WSn3S7Se (P3m1)
functional: PBEsol
remark: doubtful: it includes the strain energy of another functional's geometry
E_form: -0.35 eV/atom